Calculated properties

Crystal & Symmetry & Case & expt. & Method & Remark & Result \\
\hline
cubic CaO$_3$Si perovskite & Pm$\bar{3}$m & - & CaO3Si (phase not stated): formation enthalpy -1630 kJ/mol (298 K) & r2SCAN+D3(BJ)-ATM & - & formation energy per atom -3.1 eV/atom \\
CdGa$_2$S$_2$Se$_2$ & P1 & in the unit cell of MnGa$_2$S$_2$Se$_2$ & - & evGW0@r2SCAN & - & computed minimum direct band gap 3.231 eV \\
Bi$_2$O$_6$SrTi & R3 & under 12 GPa pressure & - & DFT-r2SCAN & - & directionally averaged hole effective mass (harmonic mean) 2.708 m₀ \\
MnNi$_7$ & Fm$\bar{3}$m & under 16 GPa pressure & - & MEAM (force field) & - & average volume per atom 10 Å³/atom \\
La$_2$Pt$_3$Sn$_4$Zn & P$\bar{4}$m2 & - & - & OFR2 & - & computed E$_g$ 0.0 eV \\
delafossite CuO$_2$Sc & R$\bar{3}$m & +3% isotropic strain within the (0001) plane & - & rigid-ion Morse (force field) & - & ΔE vs. the undeformed cell 17.83 meV atom⁻¹; average of the two in-plane principal stresses (tension taken as positive) 7.069 GPa \\
HPRb & P1 & - & - & DFT-PBEsol & - & average volume per atom 27 Å³/atom \\
La$_2$LuO$_6$Sc & Pm & - & - & DFT-r2SCAN & doubtful: it includes the strain energy of another functional's geometry & formation energy per atom -3.7 eV/atom \\